Calculated properties

Cd2PCl, sheet, +2.4% uniaxial strain in its plane, at right angles to a shortest lattice vector
functional: PBE+D3
remark: doubtful
E_vac − E_CBM: 4.38 eV